Crystal; Case; Functional; Remark; Log10 of the rate constant of the reaction from the adsorbed state in s⁻¹ (250 °C)
amorphous SiO2 with 4.1 OH per nm²; "reaction O-[C3H9Si]* + Ru(acac)3 → O-Ru(acac)2* + [C3H9Si]acac (Ru(acac)3 = tris(acetylacetonato)ruthenium) at a full inhibitor layer of (dimethylamino)trimethylsilane (bound by SiMe3(NMe2) + H* → SiC3H9* + C2H7N; 2.8 per nm²), 1.45 nm² cell, gas at 10 Pa"; transition-state theory on HSE06-D3(BJ)//r2SCAN+rVV10; "not checked against measurements; crowded by its periodic images; from a constrained structure, not a true saddle; one patch of a glass that a learned potential made; the slab has a lower form; with estimated vibrations"; -33.3
a-Al2O3 slab with 7.2 surface OH per nm²; "reaction C4H12NSi* + H2O → C4H13NOSi + H* at a full inhibitor layer of bis(dimethylamino)dimethylsilane (bound by SiMe2(NMe2)2 + H* → SiC4H12N* + C2H7N; 1.8 per nm²), supercell area 1.11 nm², p_gas = 10 Pa"; transition-state theory on optB88-vdW//r2SCAN+rVV10; "r2SCAN+rVV10 missed its lab check on layers' densities and losses; a higher saddle may lie on the way; one patch of a glass that a learned potential made; the slab has a lower form; with estimated vibrations"; -4.3